With r2SCAN+rVV10, we obtain for Mg on Al's site in Al2SbAs in P-4m2 (an ordered alloy) a QTAIM charge of the Mg atom with the defect in the -1 charge state of 1.57 e.

With rev-vdW-DF2, we obtain for the reaction H2* + F* → HF* + H* on Rh(111) precovered with 11.9 F per nm² (1.01 nm² cell) a H–H separation in the transition state of the bond undergoing scission of 0.93 angstrom, a d_TS(H-F), forming bond of 1.41 angstrom, a magnitude of the imaginary frequency at the transition state in the rigid-slab approximation of 719 1/cm, a net adsorbate charge at the transition state from Bader analysis of -0.27 e and a ZPE(TS) − ZPE(reactant state) of -0.04 eV.

Calculations on the reaction AlCl3(TMEDA)* + 3 H* (on O) → Al vacancy holding 3 H + AlCl3(TMEDA)(g) (TMEDA = tetramethylethylenediamine) at a top Al atom (originally bonded to 3 O) on bare a-Al2O3 (1.11 nm² slab cell) with ωB97M-V//r2SCAN+rVV10 (remark: not checked against measurements; a state may be metastable; crowded by its periodic images; one patch of a glass that a learned potential made) yield a ΔE_des of the etch product of 2.53 eV.

Calculations on the gas-phase dissociation TeH(NHtBu)⁺ → Te(NHtBu) + H⁺ with ωB97M-V//ωB97X-D3(BJ) (remark: not checked against measurements; the ion is at best metastable) yield a reaction energy for dissociation at 0 K of 8.45 eV.

With harmonic transition-state theory on r2SCAN+rVV10//rev-vdW-DF2, we obtain for Cl elimination from adsorbed CoCl2 to adsorbed CoCl on Si-terminated CoSi2(111) already carrying 9.0 Cl/nm² (slab cell with a surface area of 1.12 nm²) (remark: the same calculation in rev-vdW-DF2 missed its lab check on clean surfaces' barriers; the surface itself rearranges; the layer rearranges into a higher form than its reference, and a lower one may exist; an adsorbed state may be short-lived; the saddle has no imaginary mode on a rigid slab; may include a further rebuilding of the surface; the saddle is mainly another motion than the bond's breaking; the reactant is unbound in this method, so this means little) a log10 of the forward rate constant in s⁻¹ at 200 °C of 10.5, a log10 of the forward rate constant in s⁻¹ at 300 °C of 10.9 and a log10 of the forward rate constant in s⁻¹ at 400 °C of 11.1.

Calculations on interstitial hydrogen near the SiO2-on-Si0.75Ge0.25(110) interface, Si0.75Ge0.25 strained to Si (d = 0.3 Å from interface 1 into Si0.75Ge0.25, q = +1: 2 Si neighbours, q = -1: 1 Si neighbours) with r2SCAN (remark: one site in one model; shallow levels aren't counted) yield a q(E_F = E_VBM), Si0.75Ge0.25 of 1 e and a stable defect charge state at E_F = E_C of Si0.75Ge0.25 of -1 e.

With r2SCAN on r2SCAN+rVV10 geometries, we obtain for a substrate-free TiO2 film (tetragonal rutile, P42/mnm) with (110) orientation and 6 layers of cations (2×1 lateral cell (38 Å²), no adsorbates, 1 substitutional Hf at Ti sites, dopants in cation layer 1 from the surface) (remark: not checked against measurements) a solution energy (taking up monoclinic HfO2 and giving off rutile TiO2) of 0.672 eV per Hf and a change in vacuum-level offset upon doping (face nearer the dopants minus far face) of 0.22 eV.

Calculations on a near-interface interstitial H atom in the pseudomorphic Al0.25Ga0.75As-on-GaAs(001) stack (5.7 Å into GaAs from interface 1, bonded to 1 As + 1 Ga at charge +1 and to 1 Ga at charge -1) with HSE06 (remark: one site in one model; its depth differs with its charge) yield a total spin magnetic moment (q = -1) of 0.00 Bohr magnetons, a nearest-neighbor distance of the H atom, to Ga, charge state -1 of 1.668 angstrom and an IAO partial charge on H (charge state -1) of -0.19 e.

Calculations on the complex formed by lanthanum incorporated on the hafnium sublattice and carbon incorporated on the oxygen sublattice in HZO in No. 7 (polar orthorhombic phase, Hf and Zr in alternate (001) planes, charge 0, spin 1/2, on the O site with 2 Hf and 2 Zr at a mean 2.19 Å, about C1 symmetry, nucleus: La with 7 O at 2.29 to 2.79 Å and 1 C at 2.58 Å, part of the defect, 2.58 Å from the atom with the most spin) with r2SCAN on HSE06 geometries (remark: this charge is never the stable one) yield a net spin within the atom's Voronoi cell of 0.016 electrons.

With rev-vdW-DF2, we obtain for DEZ on clean ZrN(100) (molecularly adsorbed at 0.73 per nm²) (remark: the same calculation in r2SCAN+rVV10 missed its lab check) an energy of adsorption, negative when adsorption is favorable of -1.31 eV.

With r2SCAN, we obtain for Si on C's site near the interface of SiO2 on 4H-SiC(1-100) (2.1 Å into the 4H-SiC from interface 2, at a site bonded to 4 Si) (remark: one site in one model; a metastable level in HSE06; includes a wider rearrangement of the stack; its depth differs with its charge; the same calculation in HSE06 missed its lab check) a (+2/+1) charge transition level above the VBM of 4H-SiC of 0.68 eV.

Calculations on an O atom (bonded to 1 Ga and 2 Zn; 3.25 Å from the defect) at an O vacancy (charge +2; the missing O was bonded to 3 Ga; nearest metals Ga at 1.8 Å, Ga at 1.8 Å, Ga at 2.3 Å, Zn at 3.3 Å and Zn at 3.4 Å) in amorphous Ga-Zn-O with Ga:Zn = 1:1 with HSE06 on r2SCAN geometries (remark: such values missed their lab check; a learned potential made the glass; includes a lasting rearrangement of the glass) yield a ¹⁷O quadrupolar coupling constant C_Q of 5.59 MHz.

With r2SCAN+rVV10 on rescaled r2SCAN geometries, we obtain for Cl bound to the Pt vacancy in platinum dialuminide in No. 225 (remark: not checked against measurements; the lowest interstitial has a host atom off its site, which may take a high barrier to reach; in the undisturbed crystal it would dissolve less, bind to vacancies much more strongly and perhaps move faster) a log10 of the vacancy-to-host-atom ratio at which half of the chlorine is trapped at 100 °C of -29.0, a log10 of the vacancy-to-host-atom ratio at which half of the chlorine is trapped at 400 °C of -16.1 and a log10 of the vacancy-to-host-atom ratio at which half of the chlorine is trapped at 800 °C of -10.2.

Calculations on an O atom (neighbours Zn at 1.97 Å (which has 4 O), Zn at 2.01 Å (4 O), Zn at 2.01 Å (4 O), Zn at 2.10 Å (4 O); 2.02 Å from the defect) at an O vacancy (charge +2; the missing O was bonded to 4 Zn; nearest metals Zn at 1.9 Å, Zn at 2.0 Å, Zn at 2.1 Å, Zn at 2.9 Å and Zn at 3.3 Å) in amorphous In-Zn oxide (In:Zn = 1:5) with HSE06 ΔSCF on r2SCAN geometries (remark: not checked against measurements; a learned potential made the glass; without the cell's charged background, about 0.2 eV higher per unit of positive charge) yield an E_B(O 1s) − ⟨E_B(O 1s, defect-free film)⟩ of 0.47 eV.

With r2SCAN, we obtain for a Zn atom (bonded to 4 O; 3.48 Å from the defect) at an O vacancy (charge 0; the missing O was bonded to 2 Ga and 1 Zn; nearest metals Ga at 1.3 Å, Zn at 1.8 Å, Ga at 2.4 Å, Ga at 2.9 Å and Zn at 3.5 Å) in amorphous Ga-Zn-O with Ga:Zn = 5:1 (remark: such values missed their lab check; a learned potential made the glass) a ⁶⁷Zn quadrupole coupling constant (C_Q) of 16.4 MHz and a η_Q of 0.76.

Calculations on an adsorbed magnesium cluster of 4 atoms on the clean W-terminated WC(0001) surface (most stable configuration found, no reaction with the surface) with RPBE (remark: the same calculation in r2SCAN+rVV10 missed its lab check) yield a cluster binding energy per atom vs. separated adatoms on the surface (positive = bound) of 0.25 eV, an energy per atom relative to the bulk metal of -0.20 eV, a cluster binding energy per atom with respect to atoms in vacuum (> 0 if bound) of 1.53 eV and a binding energy relative to separate adsorbed clusters of 2 and 2 atoms (positive if bound) of 0.42 eV.

With HSE06, we obtain for chromium incorporated on the boron sublattice in cubic boron arsenide (total magnetic moment 2 μB for q = +1 and 3 μB for q = 0) (remark: may be a broken-symmetry spin state) a configuration coordinate displacement ΔQ for the +1/0 transition of 2.77 amu^½ Å and a maximum ionic displacement between the +1 and 0 charge states of 0.20 angstrom.

Calculations on an ordered monolayer of the phosphonic acid C12H11O3P (R-PO(OH)2 → RPO3H* + H*, R = biphenyl-4-yl, H* on a surface anion) on pristine (10-10) face of AlN with rev-vdW-DF2 (remark: this kind of calculation missed its lab check; at one density or more, protons moved, so the layer isn't quite the equation's product; at one density or more, the molecules pull a cation off the surface, and may etch it) yield a packing density with the lowest energy per molecule among 2.59, 3.24 and 4.32 of 3.24 molecules/nm².

Calculations on the etch step (*N)2(*NH)GaF → the surface without it + GaF(g) (GaF leaving; once the site has reacted with 1 HF) on GaN(10-10) (clean surface) (A_cell = 0.99 nm²) with r2SCAN+rVV10 (remark: not checked against measurements; it's only for a move to another site) yield a ΔE (adsorbed products, before desorption) of 3.59 eV.

Calculations on polar orthorhombic (Pca21) HfO2 with Ba on 6.25% of the cation sites and Mo on 6.25% of the cation sites (stress-free, one quasi-random Hf28Ba2Mo2O64 cell, uniform polarization reversal with oxygen crossing the cation planes, through Pbcm) with r2SCAN (remark: not checked against measurements) yield a ΔE between final and initial polarization states, E_final − E_initial, with dopants kept on their original sites of 0.1 meV per formula unit and a spontaneous polarisation along c, taken as half the switched charge of 85.2 μC/cm2.

Calculations on the elementary step SiBrCl3* → SiBrCl2* + Cl* on the Si-terminated (210) surface of HfSi (cell with b < c < a) with optB88-vdW//rev-vdW-DF2 (remark: the same calculation in rev-vdW-DF2 missed its lab check) yield an activation energy from the adsorbed reactant of 0.36 eV and an apparent activation energy relative to the gas-phase reactant of -0.48 eV.

With TASK, we obtain for the oxygen vacancy (V_O) close to the interface of ZnO(11-20) with amorphous Al2O3 (3.9-Å depth into ZnO relative to interface 2, bonded to 4 Zn atoms) (remark: one site in one model; the same calculation in HSE06 missed its lab check) an effective U for charge state +1 of -0.65 eV.

With rev-vdW-DF2, we obtain for splitting of Ir(C2H4)* into Ir* and C2H4* on Al/Ir-terminated IrAl(110) precovered by 5.9 AlCl per square nanometre (slab cell with a surface area of 1.02 nm²) (remark: this method puts whole depositions too far uphill; an adsorbed state may be short-lived) a Δ_rE for separately adsorbed species of 0.48 eV.

With G₀W₀@r2SCAN + r2SCAN relaxation energies, we obtain for Pt on Ce's site in ceria (CeO2) in Fm-3m (remark: spin-orbit coupling matters here, and is left out; less sure for a partly filled d or f shell; r2SCAN misplaces the host's 4f levels; the host's gap may be too narrow; not converged with the cell's size; not checked against measurements) a (3+/2+) CTL above the VBM of 0.69 eV.